Calculated properties

rs-GaN with 8.33 cation% Ca and 8.33 cation% Si, stress-free, one quasi-random Ga40Ca4Si4N48 cell by HSE06 on r²SCAN+rVV10 geometries (remark: not checked against measurements) → valence band offset relative to the wurtzite phase (anion-aligned) 0.02 eV, conduction band minimum relative to that of the wurtzite phase, anion-aligned -0.30 eV
bare (110) face of molybdenum, reaction HfCl4 → HfCl3* + Cl* at a full inhibitor layer of ethanol (bound by EtOH → C2H5O* + ½ H2; 5.9 per nm²), less one molecule per cell,, 1.54 nm² cell, gas at 10 Pa by transition-state theory on optB88-vdW//r²SCAN+rVV10 (remark: not checked against measurements; from a constrained structure, not a true saddle; its electronic state is in doubt; the inhibitors move aside, over an unknown barrier; the product can fall back, so it assumes a further step that takes 1 s; the reference layer relaxed to a lower form; the top may be a constrained point on the way into the layer; with estimated vibrations) → log10 of the net turnover frequency in s⁻¹ at 150 °C, neglecting competing reactions -9.1, log10 of the net turnover frequency in s⁻¹ at 250 °C, neglecting competing reactions -9.9, log10 of the net turnover frequency in s⁻¹ at 350 °C, neglecting competing reactions -10.4
3C-SiC [F-43m], interstitial Ti by HSE06 hybrid DFT (remark: a lower state may be missing; less sure for a partly filled d or f shell; this method missed its lab check) → (4+/3+) CTL above the VBM 0.80 eV, (4+/3+) CTL below the CBM 1.42 eV, (3+/2+) CTL above the VBM 1.20 eV, (3+/2+) CTL below the CBM 1.02 eV, (2+/+) CTL above the VBM 1.66 eV, (2+/+) CTL below the CBM 0.56 eV
gallium zinc oxide (amorphous, 1 Ga per 1 Zn), Zn atom (bonded to 4 O at 1.87 to 2.10 Å), defect-free, quenched sample 2 by r²SCAN with semicore states (remark: such values missed their lab check; a learned potential made the glass) → ⁶⁷Zn quadrupole coupling constant (C_Q) -32.5 MHz